Computed values

Task: estimate the r2SCAN on r2SCAN+rVV10 geometries result for a free-standing (110) film of 6 cation layers cut from rutile (P42/mnm) TiO2 (2×1 cell, bare, doped with 2 Dy for Ti and 1 O vacancy per 38 Å² cell, dopants in the outermost cation layer) (remark: the same calculation in r2SCAN+rVV10 missed its lab check; includes a lasting rearrangement of the host).
Answer: E$_{seg}$(Dy) vs. slab center, negative means segregation is favored -0.406 eV per Dy